DFT results

We ran r²SCAN+rVV10 on MgSb4Sn2Zn [I-4] and found that its bulk modulus is 46 GPa. We ran r²SCAN+rVV10 on γ-In2Se3 [P61] and found that its density is 5.35 g/cm³, its energy above competing phases is -21 meV/atom and its cohesive energy is 3.34 eV/atom. In the lab, In2Se3 (phase not stated) shows a density of 5.7 g/cm³ and a cohesive energy of 3.05 eV per atom (heats of formation). When CuGaHg2S4 [I-42m] (temperature: 300) is calculated with Boltzmann equation in r²SCAN, the mean lattice thermal conductivity at 300 K by the Boltzmann equation in r2SCAN is 1.10 W/(m K), the lattice thermal conductivity in r2SCAN at 300 K in the worst direction is 0.66 W/(m K), the ratio of the lattice thermal conductivity in r2SCAN at 300 K in the best direction to that in the worst is 1.98, the mean width of the phonons, as a share of their frequency, in r2SCAN at 300 K is 5.2 % and the share of the lattice thermal conductivity that is tunnelling between modes at 300 K by the Boltzmann equation in r2SCAN is 12.95 %. We ran r2SCAN on the (100) face of AgAsCu2Te4 [I-4] and found that its surface energy is 0.3 J/m2.